DFT results

Crystal, Space group, Functional, Result
ScMg5Pd6, P2/m, r2SCAN, scandium electric field gradient (Vzz) 0.47 ×10²¹ V/m²; EFG asymmetry (Sc) 0.79; abs(CQ) for Sc 2.49 MHz; max. NQR freq. (Sc) 0.497 MHz
Ca3GeN3, R-3, r2SCAN, ⟨q_Bader⟩(Ca) 1.45 e; ⟨q_Bader⟩(Ge) 1.28 e; ⟨q_Bader⟩(N) -1.88 e
HgNp2I6, P-31m, r²SCAN+rVV10, Np spin moment magnitude (with SOC) 3.69 Bohr magnetons
KCo2F6, C2/m, r²SCAN+U, separation of the two highest valence bands in the VBM spin channel 0.03 eV